the study of a defect (r2SCAN, against HSE06's band edges) gives O(i) in Ca3SbBO3 in #194 an energy of formation of the defect with the Fermi energy at the gap centre, in the growth limit that favours it of 1.92 eV and an interstitial formation energy at mid-gap (elemental reference) of -2.18 eV.
the study of a defect (r2SCAN+rVV10, against HSE06's band edges) gives Na(i) in Ag3InGa2Se6 in #82 an energy of formation of the defect with the Fermi energy at the gap centre, in the growth limit that favours it of 1.04 eV and an interstitial formation energy at mid-gap (elemental reference) of -1.02 eV.
Slack's formula on r2SCAN+rVV10's elastic constants predicts that zincblende MgTe has a Slack-model lattice thermal conductivity κL at 300 K of 2.5 W/m·K.
HSE06 predicts that Rb2NaScBr6 in #225 has a theoretical band gap of 4.52 eV.
r2SCAN+rVV10 predicts that TbMgSb in P4/nmm has a rigidity modulus of 32 GPa and a tensile modulus of 78 GPa.
RPBE predicts that a (20-1)-oriented Zr2NiGa3 surface in #8 has a N adsorption energy (RPBE) of -1.35 eV.
r2SCAN gives Ti63Ga in Fmm2 an average volume per atom of 17.2 Å^3/atom.
r2SCAN+rVV10 predicts that C6H18B10O2 in #2 has a rigidity modulus of 7 GPa and a tensile modulus of 17 GPa.